Simulation summary

α-CdP2(100) grown on rhombohedral KLuS2(10-14); r2SCAN+rVV10; work of separation: 0.488 J/m²; shortest distance across: 2.57 Å; interface dipole: 0.706 eV
hexagonal Al5C3N(0001) grown on paraelectric BaAl2O4(0001); r2SCAN+rVV10; work of separation: 1.64 J/m²; shortest distance across: 1.86 Å; interface dipole: 0.997 eV
cubic VH2(111) grown on fcc Cu(111); r2SCAN+rVV10; work of separation: 2.40 J/m²; shortest distance across: 1.80 Å; contact potential: -0.362 eV
orthorhombic Sr2Ge(100) grown on rhombohedral Al2O3(01-12); r2SCAN+rVV10; work of separation: 0.976 J/m²; shortest distance across: 2.36 Å; interface dipole: -1.15 eV
monoclinic CuAl(11-2) grown on tetragonal CuAlSe2(101); r2SCAN+rVV10 (remark: this method failed a lab check: work of separation); work of separation: 1.29 J/m²
B2 HoRh(100) grown on orthorhombic NiSi(001); r2SCAN+rVV10; work of separation: 4.14 J/m²; shortest distance across: 2.22 Å; contact potential: -0.444 eV
γ′-Cu3Al(001) grown on tetragonal SrHCl(001); r2SCAN+rVV10 (remark: this method failed a lab check: work of separation); work of separation: 0.476 J/m²
orthorhombic In4Te3(010) grown on cubic PbSe(100); r2SCAN+rVV10; work of separation: 0.285 J/m²; shortest distance across: 3.22 Å; interface dipole: 0.335 eV
cubic LaNi2(100) grown on δ-Ni2Si(100); r2SCAN+rVV10; work of separation: 3.38 J/m²; shortest distance across: 2.20 Å; contact potential: -1.24 eV
rhombohedral InBO3(10-14) grown on tetragonal Sr4As2O(001); r2SCAN+rVV10; work of separation: 1.14 J/m²; shortest distance across: 2.35 Å; interface dipole: 2.15 eV
P4/mmm PdHg(101) on I-42m Cu2CdGeSe4(001); r2SCAN+rVV10 (remark: this method failed a lab check: work of separation); work of separation: 0.827 J/m²
bcc Cr(100) grown on orthorhombic LaRh(010), fit 2; r2SCAN+rVV10; work of separation: 2.42 J/m²; shortest distance across: 2.65 Å; contact potential: 0.900 eV
orthorhombic NiGe(001) grown on tetragonal BiOF(001); r2SCAN+rVV10 (remark: this method failed a lab check: work of separation); work of separation: 0.534 J/m²
orthorhombic ThS2(100) grown on cubic GeTe(100); r2SCAN+rVV10; work of separation: 0.411 J/m²; shortest distance across: 2.62 Å; interface dipole: 0.933 eV
P63/m LaBr3(10-10) on Fm-3m CaF2(111); r2SCAN+rVV10; work of separation: 0.133 J/m²; shortest distance across: 2.88 Å; interface dipole: -0.0789 eV
trigonal CaCd2Sb2(0001) grown on rhombohedral SbI3(0001); r2SCAN+rVV10; work of separation: 0.266 J/m²; shortest distance across: 3.15 Å; interface dipole: 0.241 eV
cubic GaAs(110) grown on cubic CaO(100); r2SCAN+rVV10; work of separation: 0.464 J/m²; shortest distance across: 1.92 Å; interface dipole: 1.82 eV
tetragonal LiOH(001) grown on cubic C(100); r2SCAN+rVV10; work of separation: 0.309 J/m²; shortest distance across: 2.51 Å; interface dipole: -0.586 eV
Fd-3m LiZn(110) on I41/amd TiO2(101); r2SCAN+rVV10 (remark: this method failed a lab check: work of separation); work of separation: 1.41 J/m²
trigonal Li2CeN2(10-11) grown on CaFe2O4-type SrY2O4(100), fit 2; r2SCAN+rVV10; work of separation: 0.997 J/m²; shortest distance across: 1.93 Å; interface dipole: 0.468 eV
Fm-3m Al(111) on P6/mmm NbB2(10-11), fit 2; r2SCAN+rVV10; work of separation: 2.23 J/m²; shortest distance across: 2.23 Å; contact potential: -0.417 eV
I4/mmm BaO2(001) on I-42d CuInS2(101), fit 3; r2SCAN+rVV10; work of separation: 0.325 J/m²; shortest distance across: 2.18 Å; interface dipole: -1.32 eV
I4/mmm In(110) on Pm-3m Rb3AuO(110); r2SCAN+rVV10 (remark: this method failed a lab check: work of separation); work of separation: 0.750 J/m²
rhombohedral InSe(0001) grown on trigonal Rb2PtC2(11-20); r2SCAN+rVV10; work of separation: 0.362 J/m²; shortest distance across: 3.29 Å; interface dipole: 1.39 eV